Computed values

Formula	Space group	System	Theory	Remark	Formation enthalpy [eV/atom]	lab value
Sc3AlIn2N6 (scandium aluminum indium nitride)	C2/m	-	vdW-DF2	-	-1.17	-
wurtzite MgSe	P63mc	-	r²SCAN	doubtful: it includes the strain energy of another functional's geometry	-1.48	MgSe (rocksalt, Fm-3m): formation enthalpy -272.3 kJ/mol (298 K)
Pb2SSe	R-3m	-	PBEsol	-	-0.62	-
BaSr3H6N2Se12	P-6	-	PBE+D3(BJ)	doubtful: it includes the strain energy of another functional's geometry	-0.46	-
Ti2PtPdSi2 (titanium platinum palladium silicide)	Pmn2_1	-	PBE	-	-0.93	-
HfTiS4	P2/m	-	PBE+D3(BJ)	-	-1.54	-
HfSnO4 (hafnium tin oxide)	Cmmm	-	SevenNet-0+D3(BJ) (machine-learned potential)	-	-2.71	-
AgBP2S6	C2	-	PBEsol	doubtful: it includes the strain energy of another functional's geometry	-0.14	-
Li-Cd compound LiCd	Fd-3m	-	LDA	-	-0.30	-
Ni2SbTe2	P6_3/mmc	freestanding sheet, 1-layer slab	rev-vdW-DF2	-	-0.19	-
SnCuS2	P4mm	-	rev-vdW-DF2	-	-0.29	-
SnGeSe4	C2/m	freestanding sheet, 1-layer slab	PBE+D3(BJ)	-	-0.17	-
In2GaN2As	Imm2	-	r²SCAN	doubtful: it includes the strain energy of another functional's geometry	-0.08	-
monoclinic ZrO2	P2_1/c	-	PBEsol	-	-3.56	formation enthalpy -263.1 kcal/mol (monoclinic, 298 K)
2H-NbS2	-	freestanding sheet, 1-layer slab	PBE+D3(BJ)	-	-1.06	-
SnPbSi2Ge4	Pm	-	PBE	-	0.16	-
Sb4Se3Te3	C2/m	-	PBE	doubtful: it includes the strain energy of another functional's geometry	-0.16	-
2H-AlP	-	-	LDA	doubtful: it includes the strain energy of another functional's geometry	-0.60	AlP (zinc blende, F-43m): formation enthalpy -167 kJ/mol (298 K)
CoPdGeSi	P2_1	-	PBEsol	-	-0.36	-
Sc3BiO4S2	Amm2	-	PBEsol	-	-2.47	-
Mn3Co3Sn2	Amm2	-	PBE	-	0.09	-
FeTi2S2Se2	C2/m	-	PBE	doubtful: it includes the strain energy of another functional's geometry	-0.98	-
Al-In compound AlIn3	Pm-3m	-	r²SCAN	-	0.14	-
Sr3Zn6SbAs5	P31m	-	PET-OMAD-S (machine-learned potential)	-	-0.62	-
Ru2CoPtAl4	P4/mmm	-	BLYP	doubtful: it includes the strain energy of another functional's geometry	-0.71	-
CdSnSi2O7	C2	-	PBEsol	-	-2.26	-
Cd4Te3Se	P-43m	-	MACE-MPA-0 (machine-learned potential)	-	-0.52	-
TiAl3O6 (titanium aluminum oxide)	R3	-	PBEsol	-	-2.97	-
YRe2SiB	Cmcm	-	r²SCAN+rVV10	doubtful: it includes the strain energy of another functional's geometry	-0.52	-
Bi2TiAlO6	I4mm	-	PBE	doubtful: it includes the strain energy of another functional's geometry	-1.99	-
TiSnSe4	P2/m	sheet, 1 layer	PBE+D3(BJ)	-	-0.58	-
Si5C4Ge	I-4	-	PBE	-	0.03	-